Formula  Space group  Case  Theory  Remark  Lowest optical phonon at the zone centre (negative if imaginary) [cm⁻¹]
ordered Cd0.5Hg0.5Se0.5Te0.5  R3m, No. 160  biaxially strained by +2% in the (0001) plane  PET-MAD-S 1.6 (machine-learned potential)  -  25.53
TiTaNb2Ru4  Amm2, No. 38  -  MACE-MPA-0 (machine-learned potential)  -  84.71
Ga5AlAs6  Pm, No. 6  -  PET-OMat-S (machine-learned potential)  -  53.88
ordered Cd0.5Zn0.5Te  P3m1, No. 156  biaxially strained by -1.5% in the (0001) plane  DFT (LDA)  -  32.97
CrNbS4  P-6m2, No. 187  at 8 gigapascals  rVV10  doubtful  42.55
WIrCoAl  P4mm, No. 99  -  DFT (PBEsol)  -  132.3
Zn2Cd4SeTe5  Pmm2, No. 25  -  DFT (PBEsol)  -  28.62
Zr4CAs4  I4/mmm, No. 139  -  DFT (PBE)  -  -45.63